| Crystal | Symmetry | Theory | Magnetic moment [μ_B/atom] |
|---|---|---|---|
| Sc3Co2Ni | P4/mmm, tetragonal | DFT (r2SCAN) | 0.14 |
| LaFeIn5 | P4/mmm, tetragonal | DFT (r2SCAN) | 0.00 |
| CsAgCo2Cl8 | P1, triclinic | r2SCAN+U+rVV10 | 0.00 |
| Cs2CrP3O10 | P2_1/c, monoclinic | r2SCAN+U | 0.00 |
| La9In4C | I4/m, tetragonal | DFT (r2SCAN) | 0.00 |
| In2Cr3O8 | C2/m, monoclinic | r2SCAN+U | 0.00 |
| K3ZnF6 | P-1, triclinic | DFT (r2SCAN) | 0.10 |
| V2MoCr | R-3m, rhombohedral | DFT (r2SCAN) | 0.00 |